First-principles data

PBEsol ΔSCF on r²SCAN+rVV10 geometries run on bare α-quartz SiO2(0001), closed by siloxane bridges, surface Si atom (bonded to 3 O, and to N of the adsorbate; 0.5 Å below the adsorbate-free surface's top heavy atom) beside the adsorbed product of the step Hf(NEtMe)4 → Hf(NEtMe)3* + NEtMe*, coverage 0.70 per nm² (remark: its lab check passed, but had no case like this; the product may have lower forms; less sure, as electrons probably drifted into a level that the hole pulls down) finished: BE(Si 2p3/2) relative to E_vac of the surface prior to adsorption (single-line experimental calibration) = 109.01 eV, ΔBE(Si 2p3/2) vs. the substrate peak = 0.28 eV
PBEsol ΔSCF on r²SCAN+rVV10 geometries run on p(2×2) asymmetric-dimer phase of clean Si0.5Ge0.5(100), surface Si atom (bonded to 2 Ge and Si, and to Mo of the adsorbate; 0.5 Å below the adsorbate-free surface's top heavy atom) beside reacted Mo(CO)6 (split into C5MoO5 (on Ge and Si) and CO (on Si)), coverage 0.82 per nm² (remark: its lab check passed, but had no case like this; one random arrangement of the alloy; other products may be lower) finished: BE(Si 2p3/2) relative to E_vac of the surface prior to adsorption (single-line experimental calibration) = 104.13 eV, ΔBE(Si 2p3/2) vs. the substrate peak = -0.16 eV
PBEsol ΔSCF on r²SCAN+rVV10 geometries run on unpassivated Si(111) surface in the 2×2 adatom–rest-atom structure, surface Si atom (bonded to 5 Si; 2.3 Å below the adsorbate-free surface's top heavy atom) beside reacted AlMe3 (split into C2H6Al (on Si) and CH3 (on Si)), coverage 0.65 per nm² (remark: its lab check passed, but had no case like this; the real surface's full reconstruction is left out; other products may be lower) finished: BE(Si 2p3/2) relative to E_vac of the surface prior to adsorption (single-line experimental calibration) = 104.19 eV, ΔBE(Si 2p3/2) vs. the substrate peak = -0.04 eV
r²SCAN ΔSCF on r²SCAN+rVV10 geometries run on clean (0001) surface of β-Si3N4, surface Si atom (bonded to 3 N, and to Cl of the adsorbate; 0.3 Å below the adsorbate-free surface's top heavy atom; one of 3 alike) beside reacted Si2Cl6 (split into Cl4Si2 (on N and Si) and 2 × Cl (on Si)), coverage 0.67 per nm² (remark: its lab check passed, but had no case like this; the surface is metastable, as it has a lower form; other products may be lower) finished: BE(Si 2p3/2) relative to E_vac of the surface prior to adsorption (single-line experimental calibration) = 107.02 eV, ΔBE(Si 2p3/2) vs. the substrate peak = 0.21 eV, ΔBE_initial(Si 2p3/2) vs. substrate peak = 0.26 eV, core-hole screening contribution to the Si 2p3/2 BE shift relative to the substrate signal = -0.05 eV